DFT results

low-density amorphous InGaZnO4 (4.75 g/cm³), O atom (bonded to 3 In; 3.88 Å from the defect) at interstitial H (charge +1; as a hydroxyl; nearest metals In at 2.6 Å, In at 2.6 Å, Zn at 3.7 Å, Zn at 3.7 Å and Zn at 3.8 Å) by LAK on r2SCAN geometries (remark: such values missed their lab check; a learned potential made the glass) => ¹⁷O quadrupolar coupling constant C_Q 5.18 MHz